Computed values

Ta2B in I4/mcm, No. 140, +4.5% biaxial strain parallel to (001) by DFT (PBEsol) -> reflectance at 589 nm 48.54 %, refractive index at 589 nm 3.690, refractive index at 193 nm 2.542, extinction coefficient at 193 nm 2.212
Mg3IrO6 in R-3, No. 148, +1% biaxial strain parallel to (0001) by DFT (PBEsol) -> reflectance at 589 nm 31.28 %, refractive index at 589 nm 1.551, extinction coefficient at 589 nm 1.587, refractive index at 193 nm 1.912, extinction coefficient at 193 nm 1.314
AuAg2Te2 in C2/m, No. 12, -2.4% biaxial strain parallel to (010) by DFT (PBEsol) -> reflectance at 589 nm 57.64 %, refractive index at 589 nm 2.699, extinction coefficient at 589 nm 3.436, refractive index at 193 nm 1.185, extinction coefficient at 193 nm 1.820
UNi4Zn in F-43m, No. 216, +2.4% biaxial strain parallel to (001) by r2SCAN-L -> reflectance at 589 nm 59.39 %, refractive index at 589 nm 3.564, extinction coefficient at 589 nm 3.779, refractive index at 193 nm 1.189, extinction coefficient at 193 nm 2.470
ordered Ge1.5Si1.5C in Pmm2, No. 25, -1.2% uniaxial deformation along [001] by DFT (PBEsol) -> reflectance at 589 nm 37.12 %, refractive index at 589 nm 4.050, extinction coefficient at 589 nm 0.511, refractive index at 193 nm 1.319, extinction coefficient at 193 nm 2.849
Fe6GaGe in P-6m2, No. 187, -3% biaxial strain parallel to (0001) by r2SCAN meta-GGA -> reflectance at 589 nm 59.15 %, refractive index at 589 nm 3.163, refractive index at 193 nm 1.921
Ga3AlNAs3 in R3m, No. 160 by DFT (PBEsol) -> reflectance at 589 nm 33.21 %, refractive index at 589 nm 3.642, extinction coefficient at 589 nm 0.511, refractive index at 193 nm 1.416, extinction coefficient at 193 nm 2.550
V6GeGa in Pm-3, at 6 GPa by r2SCAN meta-GGA -> reflectance at 589 nm 60.75 %, refractive index at 589 nm 3.777, extinction coefficient at 589 nm 3.959, refractive index at 193 nm 1.534, extinction coefficient at 193 nm 1.955
Ga3Al5N7P in P3m1, No. 156 by DFT (PBEsol) -> reflectance at 589 nm 14.83 %, refractive index at 589 nm 2.235, extinction coefficient at 589 nm 0.178, refractive index at 193 nm 2.512, extinction coefficient at 193 nm 1.569
HgCu4S5 in I-4, No. 82 by vdW-DF2 -> reflectance at 589 nm 52.50 %, refractive index at 589 nm 0.406, extinction coefficient at 589 nm 1.202, refractive index at 193 nm 2.045, extinction coefficient at 193 nm 1.779
Fe5Al3 in Cmmm, No. 65 by BEEF-vdW (remark: doubtful) -> reflectance at 589 nm 58.59 %, refractive index at 589 nm 2.790, extinction coefficient at 589 nm 3.548, refractive index at 193 nm 1.910, extinction coefficient at 193 nm 1.877
ordered Mg0.25Hg0.75Se0.75Te0.25 in Pmm2, No. 25 by DFT (PBEsol) -> reflectance at 589 nm 46.69 %, refractive index at 589 nm 4.173, refractive index at 193 nm 1.149, extinction coefficient at 193 nm 1.582
NiSi2P3 in Cm, No. 8 by r2SCAN meta-GGA -> reflectance at 589 nm 35.51 %, refractive index at 589 nm 3.319, extinction coefficient at 589 nm 1.390, refractive index at 193 nm 1.774, extinction coefficient at 193 nm 2.605
ordered Al0.875In0.125P in P-3m1, No. 164 by r2SCAN meta-GGA -> reflectance at 589 nm 47.28 %, refractive index at 589 nm 5.065, extinction coefficient at 589 nm 1.283, refractive index at 193 nm 1.266, extinction coefficient at 193 nm 3.158
TaW5Mo4 in P4/mmm, No. 123, -1.5% biaxial strain parallel to (001) by rSCAN -> reflectance at 589 nm 59.10 %, refractive index at 589 nm 3.575, extinction coefficient at 589 nm 3.746, refractive index at 193 nm 1.247, extinction coefficient at 193 nm 3.491
CuAl2-type Cr2B, +2% uniaxial deformation along [001] by MN15-L -> reflectance at 589 nm 61.02 %, refractive index at 589 nm 3.540, extinction coefficient at 589 nm 3.965, refractive index at 193 nm 1.422, extinction coefficient at 193 nm 2.560
AgSc2CSn in P4/mmm, No. 123 by r2SCAN-L -> reflectance at 589 nm 47.12 %, refractive index at 589 nm 3.015, extinction coefficient at 589 nm 2.586, refractive index at 193 nm 1.480, extinction coefficient at 193 nm 1.889
CoPt2Ni3Si6 in P4mm, No. 99, -1% uniaxial deformation along [110] by DFT (PBEsol) -> reflectance at 589 nm 50.57 %, refractive index at 589 nm 3.518, extinction coefficient at 589 nm 2.838, refractive index at 193 nm 1.885, extinction coefficient at 193 nm 2.529
MgVO3 in Cmcm, No. 63, -3% biaxial strain parallel to (010) by DFT (PBEsol) -> reflectance at 589 nm 8.297 %, refractive index at 589 nm 1.743, extinction coefficient at 589 nm 0.281, refractive index at 193 nm 2.030
MgAg3 in Pmmn, No. 59 by r2SCAN meta-GGA -> reflectance at 589 nm 89.48 %, extinction coefficient at 589 nm 4.418, extinction coefficient at 193 nm 1.354
Cr4NiGaC2 in P-6m2, No. 187, +1.5% uniaxial deformation along [11-20] by r2SCAN meta-GGA -> reflectance at 589 nm 60.49 %, refractive index at 589 nm 3.239, refractive index at 193 nm 1.797, extinction coefficient at 193 nm 2.937
ordered GeSe0.5S1.5 in Pmc21, No. 26 by SG4 (remark: doubtful: the result may owe much to the strain of another method's geometry) -> reflectance at 589 nm 41.41 %, refractive index at 589 nm 4.000, extinction coefficient at 589 nm 1.520
VNiGe in P-6m2, No. 187, [0001]–[1-100] shear strain: +3% by r2SCAN meta-GGA -> reflectance at 589 nm 47.47 %, refractive index at 589 nm 3.559, extinction coefficient at 589 nm 2.513, refractive index at 193 nm 1.880, extinction coefficient at 193 nm 2.154
B5AlN4As2 in R3, No. 146 by HSE06+BSE -> reflectance at 589 nm 22.45 %, refractive index at 589 nm 2.801
Sc3Sn in Pm-3m, No. 221 by MVS -> reflectance at 589 nm 37.96 %, refractive index at 589 nm 2.900, extinction coefficient at 589 nm 1.868, refractive index at 193 nm 1.846, extinction coefficient at 193 nm 2.147
SnSe in I4/mmm, No. 139 by SCAN -> reflectance at 589 nm 54.09 %, extinction coefficient at 589 nm 2.960, refractive index at 193 nm 1.184, extinction coefficient at 193 nm 1.314 [experimental value: SnSe (orthorhombic distorted rock salt, Pnma): refractive index 3.9 (300 K)]
Fe4Co3PdB4 in Amm2, No. 38 by r2SCAN meta-GGA -> reflectance at 589 nm 54.39 %, refractive index at 589 nm 3.424, extinction coefficient at 589 nm 3.234, refractive index at 193 nm 1.642, extinction coefficient at 193 nm 1.948
CoGeOS in P4/nmm by rev-vdW-DF2 -> reflectance at 589 nm 46.12 %, refractive index at 589 nm 1.764, extinction coefficient at 589 nm 2.336, refractive index at 193 nm 2.041, extinction coefficient at 193 nm 1.183
Mo2FeB2 in P4/mbm, No. 127, +2.4% biaxial strain parallel to (110) by mBEEF -> reflectance at 589 nm 57.01 %, refractive index at 589 nm 3.475, extinction coefficient at 589 nm 3.508, refractive index at 193 nm 1.770, extinction coefficient at 193 nm 2.561
ZnSiO3 in Pnma, No. 62, in the unit cell of ZnGeO3 by HSE06+BSE -> reflectance at 589 nm 11.19 %, refractive index at 589 nm 2.005 [experimental value: unstrained ZnSiO3 (amorphous): refractive index 1.65 (at 589 nm)]
ordered WPtS1.5Se2.5 in Pm, No. 6 by TM -> reflectance at 589 nm 43.64 %, refractive index at 589 nm 3.958, extinction coefficient at 589 nm 1.873, refractive index at 193 nm 2.041, extinction coefficient at 193 nm 1.878
Pd12AuGe3 in P4/mmm, No. 123 by r2SCAN meta-GGA -> reflectance at 589 nm 65.46 %, refractive index at 589 nm 3.117, extinction coefficient at 589 nm 4.376, refractive index at 193 nm 1.259, extinction coefficient at 193 nm 1.707